Compound & Symmetry & Functional & Energy of mixing from CrPt3 and CrPd3 in the Pm-3m structure [meV/atom] \\
\hline
Pt2PdCr & P4/mmm, tetragonal & LDA & -15.05 \\